DFT results

Compound; Space group; Case; Theory; Remark; Surface energy σ [J/m2]
As₃BGa₄Sb₂; No. 160; (112̄0) surface plane, film thickness 4.0 Å; PBEsol; -; 0.52
B-tantala; No. 15; (001) surface plane, film thickness 8.0 Å; HSE06; -; 1.58
B₂CLu; No. 55; (100) surface plane, film thickness 13.3 Å; HSE06; doubtful: it includes the strain energy of another functional's geometry; 2.79
S₂Sc₆SeTe₃; No. 12; (010) surface plane, film thickness 11.6 Å; PET-OMat-S (machine-learned potential); -; 0.87
Pd₈W; No. 139; (110) surface plane, film thickness 17.4 Å; r²SCAN; -; 1.58
ilmenite-type zinc metagermanate; No. 148; (101̄1) surface plane, film thickness 8.2 Å; HSEsol; doubtful: it includes the strain energy of another functional's geometry; 1.56
MgLaNi2As2; P-3m1; (10-10) surface, 10.7 Å film; r2SCAN+rVV10; -; 1.64
AgBaZn₂; No. 160; (112̄0) surface plane, film thickness 4.5 Å; HISS; doubtful: it includes the strain energy of another functional's geometry; 0.64
Mn3Co5Ni2; P4/mmm; (110) surface, 5.2 Å film; MEAM (force field); not the ground state; 1.93
AlCuRh₂; No. 225; (110) surface plane, film thickness 6.3 Å; PET-MAD-S 1.6 (machine-learned potential); -; 2.16
AlAsCa₂Ge; No. 11; (010) surface plane, film thickness 4.2 Å; r2SCAN+rVV10; -; 1.01
Co₆Nb₅Ta₂; No. 166; (101̄1) surface plane, film thickness 12.6 Å; r²SCAN; -; 3.05
Ti3IrRh2; P4/mmm; (110) surface, 8.2 Å film; HISS; doubtful: it includes the strain energy of another functional's geometry; 2.21
CuNiSb₂; No. 164; (112̄0) surface plane, film thickness 14.2 Å; MACE-MPA-0 (machine-learned potential); -; 0.70
Mo₂PtTi₃; No. 65; (010) surface plane, film thickness 6.6 Å; r²SCAN; -; 2.26
NiRuSi₂Ta₂; No. 160; (112̄0) surface plane, film thickness 10.2 Å; r2SCAN+rVV10; -; 2.83
LaSn; No. 63; (001) surface plane, film thickness 6.6 Å; r2SCAN+SOC; doubtful: it includes the strain energy of another functional's geometry; 0.86
As₃TaW; No. 12; (100) surface plane, film thickness 16.6 Å; PET-MAD-S 1.6 (machine-learned potential); -; 0.75
Ag₇Au₂; No. 189; (101̄0) surface plane, film thickness 6.9 Å; r²SCAN; -; 0.93
ZrTi4Co; P4/mmm; (110) surface, 8.3 Å film; PBEsol; -; 1.87
EuI₂ (europium diiodide); No. 62; (100) surface plane, film thickness 12.1 Å; r²SCAN; -; 0.10
LaPt; No. 63; (100) surface plane, film thickness 3.9 Å; PET-OMat-S (machine-learned potential); -; 0.78
MgZr₃; No. 59; (100) surface plane, film thickness 10.3 Å; PET-OMAD-S (machine-learned potential); -; 1.44
Bi₂CaSc; No. 166; (112̄0) surface plane, film thickness 12.7 Å; r²SCAN; -; 0.62